Computed values

We ran rSCAN on trigonal GeSiC in P-3m1, trigonal and found that its electronic density of states near the Fermi level (within about 0.2 eV) is 0.163 states/eV per atom.
We ran mBEEF on hexagonal Hf3Zr3FeSb2 in P-62m, hexagonal and found that its electronic density of states near the Fermi level (within about 0.2 eV) is 0.998 states/eV per atom.